With HSE06, we obtain for a defect pair of substitutional S and an O interstitial defect in diamond cubic Si [Fd-3m, no. 227] (charge +1, spin 1/2, about C1 symmetry, nucleus: Si with 4 Si at 2.35 to 2.36 Å, 3.66 Å from the atom with the most spin) (remark: the isotropic part lacks core polarization) a principal ²⁹Si hyperfine value (smallest in size) of -28.0 MHz, a principal ²⁹Si hyperfine value (middle in size) of -29.9 MHz and a principal ²⁹Si hyperfine value (largest in size) of -36.0 MHz.